First-principles data

Task: estimate the RPBE ΔSCF on r2SCAN+rVV10 geometries result for a Ti atom (in C4H12N2Ti; bonded to 2 N, and to 4 Ru of the surface) of the adsorbed product of the step Ti(NMe2)3* → Ti(NMe2)2* + NMe2* (earlier: Ti(NMe2)4 dissociates at its bond to NMe2) on bare Ru(0001) (coverage 0.99 per nm²) (remark: its lab check passed, but had no case like this; its calibration, in a metal, may not carry over; the product may have lower forms; less sure for a transition metal in a compound).
Answer: core-level Ti 2p3/2 binding energy (from the Fermi level, calibrated to one measured line) 454.22 eV